DFT results

an Al/GaAs(100) stack was studied in r2SCAN, where its interface energy equals 0.61 J/m².

Within a dielectric-dependent hybrid + spin-orbit coupling, BaZrO3/BaSnO3 on BaZrO3(001) is found to have a hole barrier from the first layer into the second of 0.091 eV, a computed first layer's gap of 5.163 eV and a computed second layer's gap of 2.642 eV.

a Ni2Ge/Ga2AsSb(001) stack was studied in r2SCAN, where its interface energy equals 0.75 J/m².

Within r²SCAN+rVV10, P63/mmc Os(10-10) on P-3m1 La2O3(01-11) is found to have a shortest distance across of 1.99 Å and an interface dipole of 2.24 eV.

Within r²SCAN+rVV10, the TaSi2(10-10) (P6422)/Cu2HgSiS4(110) (Pmn21) interface is found to have a shortest distance across of 2.31 Å and an interface dipole of -0.86 eV.

the FeNi(001) (P4/mmm)/SrWO4(001) (I41/a) interface was studied in r²SCAN+rVV10 (remark: this method failed a lab check: work of separation), where its work of separation equals 0.89 J/m².

Within r²SCAN+rVV10 with HSE06 band edges, I4/mmm ZrH2(101) on P63/mmc LiNbO2(0001) (remark: this method failed a lab check: a barrier's change between two metals on one substrate) is found to have an electron barrier of 2.19 eV and a hole barrier of 0.17 eV.

the ZnGeN2(010) (Pna21)/GeSe(001) (Pnma) interface was studied in r²SCAN+rVV10, where its work of separation equals 0.75 J/m², its shortest distance across equals 1.88 Å and its interface dipole equals 0.48 eV.

IrSi(101) (Pnma)/SnS(100) (Pnma) was studied in r²SCAN+rVV10 with HSE06 band edges (remark: this method failed a lab check: a barrier's change between two metals on one substrate), where its electron barrier equals 0.67 eV and its hole barrier equals 0.56 eV.

WNi4 on AlGaN2(0001) was studied in r²SCAN with HSE06 band edges (remark: this method failed its lab check), where its electron barrier equals 1.28 eV and its hole barrier equals 2.91 eV.

Within HSE06, TiSi(111)/Si(001) interface with Al substituted for Si (1.12 x 10^14 cm^-2) (remark: an idealized interface; the same calculation in r2SCAN failed its lab check) is found to have a shift of the electron barrier (doped less clean) of 0.04 eV.

the NaYS2(0001) (R-3m)/CuInO2(01-12) (R-3m) interface was studied in r²SCAN+rVV10, where its work of separation equals 0.46 J/m², its shortest distance across equals 2.14 Å and its interface dipole equals -1.95 eV.

a CdGeAs2(100) (I-42d)/InGaAs2(001) (P-4m2) [zincblende (100)] heterostructure, coincidence cell 3 was studied in r²SCAN+rVV10 (remark: not checked against measurements), where its valence offset (film less substrate) equals 0.02 eV and its conduction offset (film less substrate) equals -0.10 eV.

the WS2(0001) (P63/mmc)/PbS(111) (Fm-3m) interface was studied in r²SCAN+rVV10, where its work of separation equals 0.24 J/m², its shortest distance across equals 3.29 Å and its interface dipole equals 0.26 eV.

Within r²SCAN+rVV10, the YF3(010) (Pnma)/GaSb(110) (F-43m) interface is found to have a work of separation of 0.28 J/m², a shortest distance across of 2.93 Å and an interface dipole of 0.11 eV.

Within r2SCAN, crystalline Ta3MoC4 on top of amorphous ZrO2, with 7 O/nm² at the interface (remark: a learned potential made the glass; this method failed its lab check) is found to have an effective work function of 3.915 eV.